DFT results

| Formula | System | Theory | Remark | net energy of relocating that O atom into the electrode [eV] |
|---|---|---|---|---|
| short-circuited W(110)/HfO2(001)/W(110) capacitor with a polar Pca2_1 film | 8 cation planes thick, bcc W strained to fit the film, abrupt single-domain model, polarization counted from cubic fluorite, polarized from bottom to top, with one O moved from the film's outermost layer into the electrode at the top interface, one per 79 Å², neutral cell | PBEsol on r2SCAN+rVV10 geometries | the same calculation in r2SCAN+rVV10 missed its lab check | 3.10 |
| a shorted capacitor of polar (Pca21) HfO2 (001) between RhAl(110) electrodes | 8 cation planes thick, CsCl-type RhAl strained to fit the film, abrupt single-domain model, polarization counted from cubic fluorite, polarized from bottom to top, with one O moved from the film's outermost layer into the electrode at the bottom interface, one per 79 Å², neutral cell | RPBE on r2SCAN+rVV10 geometries | the same calculation in r2SCAN+rVV10 missed its lab check; an electrode reconstructed | 2.39 |